Simulation summary

crystal & system & theory & remark & result \\
\hline
H interstitial near the SiO$_2$–Si(001) interface & amorphous SiO$_2$ layer, 0.4 Å away from interface 1, bonded to 1 oxygen when the charge is +1 and to 1 silicon when it is -1 & TASK & one site in one model; the same calculation in HSE06 missed its lab check & Fermi energy relative to the Si VBM at which charge states +1 and -1 are equally stable 0.54 eV \\
a Si vacancy near the interface of HfO2/SiO2 on Si(110) & 4.4 Å into the Si from interface 1, the upper (110) face of Si against SiO2, at a site bonded to 4 Si & hybrid DFT (HSE06) & one site in one model; one charge is only metastable; a nearby site is lower; a lower state of another sort isn't counted; this method missed its lab check & Fermi energy relative to the Si VBM at which charge states +2 and +1 are equally stable -0.15 eV; distance of the (+2/+1) trap level below E$_C$ of Si 1.28 eV; trap energy E$_T$ − E$_V$ for the +2/+1 transition, with respect to the a-SiO$_2$ valence band 3.40 eV; conduction band minimum of amorphous SiO$_2$ minus the (+2/+1) charge transition level 4.08 eV; trap energy E$_T$ − E$_V$ for the +2/+1 transition, with respect to the a-HfO$_2$ valence band 2.71 eV; conduction band minimum of amorphous HfO$_2$ minus the (+2/+1) charge transition level 2.84 eV \\